According to LAK, In1 Pt2 Y1 (space group #194) (r2SCAN structure) has an average carrier speed at the Fermi level of 6.31 ×10⁵ m/s.
At the LAK level, AgMo6Se8 Chevrel phase (r2SCAN structure) shows an average carrier speed at the Fermi level of 1.58 ×10⁵ m/s.
At the LAK level, WC-type zirconium monotelluride (r2SCAN structure) (remark: its Fermi surface is small, so slight doping could change this greatly) shows an average carrier speed at the Fermi level of 3.51 ×10⁵ m/s.
At the DFT-r2SCAN level, B2 ZrRu (r2SCAN structure) shows an average carrier speed at the Fermi level of 8.13 ×10⁵ m/s.
At the DFT-r2SCAN level, AlB2-type scandium diboride (r2SCAN structure) shows an average carrier speed at the Fermi level of 6.71 ×10⁵ m/s.
At the DFT-PBEsol level, Ga1 Pd2 (space group #62) (r2SCAN structure, axes b < a < c) shows an average carrier speed at the Fermi level of 5.69 ×10⁵ m/s.
According to r²SCAN+SOC, YCuAs2 (space group P4/nmm) (r2SCAN structure) has an average carrier speed at the Fermi level of 11.7 ×10⁵ m/s.
According to DFT-PBEsol, Co4 Sb12 Sn1 (space group #204) (r2SCAN structure) has an average carrier speed at the Fermi level of 4.44 ×10⁵ m/s.
At the r²SCAN+SOC level, Ca3 Pb1 (space group #221) (r2SCAN structure) (remark: its Fermi surface is small, so slight doping could change this greatly; it has a gap, or nearly one, in some functional, so may be no metal; the lattice has imaginary phonons at 295 K in one or more functionals) shows an average carrier speed at the Fermi level of 3.56 ×10⁵ m/s.
According to LAK, Ti2Rh6B (space group Fm-3m) (r2SCAN structure) has an average carrier speed at the Fermi level of 4.66 ×10⁵ m/s.
At the DFT-PBEsol level, Na2CdSn (space group P63/mmc) (r2SCAN structure) (remark: its Fermi surface is small, so slight doping could change this greatly) shows an average carrier speed at the Fermi level of 4.31 ×10⁵ m/s.
At the DFT-HSE06 level, Ge1 Rh1 Zr1 (space group #62) (r2SCAN structure, axes b < a < c) shows an average carrier speed at the Fermi level of 3.86 ×10⁵ m/s.
According to DFT-PBEsol, Au2 Y3 (space group #127) (r2SCAN structure) has an average carrier speed at the Fermi level of 2.16 ×10⁵ m/s.
At the LAK level, Cd2 Rb5 Tl11 (space group #38) (r2SCAN structure, axes a < c < b) shows an average carrier speed at the Fermi level of 6.35 ×10⁵ m/s.
At the DFT-HSE06 level, monoclinic CoGe (space group C2/m) (r2SCAN structure, axes b < c < a) shows an average carrier speed at the Fermi level of 7.03 ×10⁵ m/s.
At the DFT-PBEsol level, Ge3 Sc5 (space group #193) (r2SCAN structure) shows an average carrier speed at the Fermi level of 2.03 ×10⁵ m/s.
According to DFT-HSE06, Ge3 Hf5 (space group #193) (r2SCAN structure) has an average carrier speed at the Fermi level of 5.29 ×10⁵ m/s.
According to DFT-PBEsol, TlCu6S4 (space group I4/mmm) (r2SCAN structure) has an average carrier speed at the Fermi level of 2.61 ×10⁵ m/s.
According to DFT-HSE06, Zr5Sn3Se (space group P63/mcm) (r2SCAN structure) has an average carrier speed at the Fermi level of 4.46 ×10⁵ m/s.
According to r²SCAN+SOC, Hf2Pd (space group I4/mmm) (r2SCAN structure) has an average carrier speed at the Fermi level of 5.47 ×10⁵ m/s.
At the DFT-r2SCAN level, Ba1 Nb4 O6 (space group #123) (r2SCAN structure) shows an average carrier speed at the Fermi level of 5.29 ×10⁵ m/s.
According to DFT-r2SCAN, rocksalt scandium arsenide (space group #225) (r2SCAN structure) has an average carrier speed at the Fermi level of 7.22 ×10⁵ m/s.
According to LAK, Co1 Ga5 Lu1 (space group #123) (r2SCAN structure) has an average carrier speed at the Fermi level of 7.88 ×10⁵ m/s.
According to LAK, Cu2 In1 Zr1 (space group #225) (r2SCAN structure) has an average carrier speed at the Fermi level of 7.37 ×10⁵ m/s.
At the r²SCAN+SOC level, LuB12 (space group Fm-3m) (r2SCAN structure) shows an average carrier speed at the Fermi level of 11.2 ×10⁵ m/s.
According to r²SCAN+SOC, Na2Ca2Ta3O10 (space group I4/mmm) (r2SCAN structure) has an average carrier speed at the Fermi level of 6.26 ×10⁵ m/s.
At the DFT-PBEsol level, Al7 Ca3 Cu2 (space group #166) (r2SCAN structure) shows an average carrier speed at the Fermi level of 6.79 ×10⁵ m/s.
According to DFT-r2SCAN, Ag2 Sr3 (space group #148) (r2SCAN structure) has an average carrier speed at the Fermi level of 3.92 ×10⁵ m/s.
According to DFT-HSE06, C4 Ru1 Sc3 (space group #12) (r2SCAN structure, axes b < c < a) has an average carrier speed at the Fermi level of 4.87 ×10⁵ m/s.
According to DFT-HSE06, tetragonal pentamolybdenum trisilicide (space group #140) (r2SCAN structure) has an average carrier speed at the Fermi level of 4.55 ×10⁵ m/s.
According to DFT-r2SCAN, Cd1 Pt2 Zn1 (space group #123) (r2SCAN structure) has an average carrier speed at the Fermi level of 12.2 ×10⁵ m/s.
According to r²SCAN+SOC, In2 Pt1 Sr1 (space group #63) (r2SCAN structure, axes a < c < b) has an average carrier speed at the Fermi level of 6.54 ×10⁵ m/s.